crystal  space group  functional  result
C₂₂H₂₀N₄O₆  P1̄  r2SCAN+rVV10 shifted to the HSE06 gap  refractive index at 589 nm in a direction 17° from the b axis 1.53; n(589 nm) nearly ⊥ bc 1.81; 589 nm refractive index for polarization 17° off the c-axis 2.39
SrCdBiI (strontium cadmium bismuth iodide)  R3̄m  r2SCAN+rVV10 shifted to the HSE06 gap  ordinary index n_o at 589 nm (E ⊥ c) 3.16; index of refraction for c-polarized light (589 nm) 3.28
Na₂Rh₂TiO₆ (sodium rhodium titanium oxide)  C2/m  r2SCAN shifted to the HSE06 gap  index of refraction at 589 nm for light polarized perpendicular to the ab-plane 2.01; b-axis refractive index at 589 nm 2.45; n_a(589 nm) 2.49
NaCa₂LaSe₄ (sodium calcium lanthanum selenide)  P2/m  r2SCAN+rVV10 shifted to the HSE06 gap  n (λ = 589 nm, E at 40° to a) 2.45; b-axis refractive index at 589 nm 2.47; 589 nm refractive index for polarization 21° off the c-axis 2.54
C₁₀H₁₅N₅O₂  P1̄  r2SCAN+rVV10 shifted to the HSE06 gap  n (λ = 589 nm, E at 40° to a) 1.52; refractive index at 589 nm in a direction 15° from the b axis 1.76; 589 nm refractive index for polarization 24° off the c-axis 1.88
ScFeO₂Cl₂  Pmm2  r2SCAN+U+rVV10 shifted to the HSE06 gap  n_a(589 nm) 2.14; b-axis refractive index at 589 nm 2.03; index of refraction for c-polarized light (589 nm) 2.01
K₂LaPuS₄ (potassium lanthanum plutonium sulfide)  P2/m  r2SCAN+rVV10 shifted to the HSE06 gap  refractive index (589 nm, nearly ⊥ ab plane) 2.08; n (λ = 589 nm, E at 3° to a) 2.28; b-axis refractive index at 589 nm 2.32
scandium(III) bromide  C2/m  r2SCAN+rVV10 shifted to the HSE06 gap  index of refraction at 589 nm for light polarized perpendicular to the ab-plane 2.02; n_a(589 nm) 2.07; b-axis refractive index at 589 nm 2.07
C32H28N2S4  P-1  r2SCAN+rVV10 shifted to the HSE06 gap  589 nm refractive index for polarization 39° off the c-axis 1.77; n (λ = 589 nm, E at 43° to a) 1.87; refractive index at 589 nm in a direction 45° from the b axis 2.09
Rb2PdCl3F  Amm2  r2SCAN+rVV10 shifted to the HSE06 gap  n_a(589 nm) 1.60; b-axis refractive index at 589 nm 1.83; index of refraction for c-polarized light (589 nm) 1.75
NaGdTiO4  P4/nmm  r2SCAN shifted to the HSE06 gap  ordinary index n_o at 589 nm (E ⊥ c) 2.03; index of refraction for c-polarized light (589 nm) 2.09
TiBa₂OF₆  Cc  r2SCAN shifted to the HSE06 gap  RI (589 nm, ⊥ bc plane) 1.61; b-axis refractive index at 589 nm 1.62; index of refraction for c-polarized light (589 nm) 1.77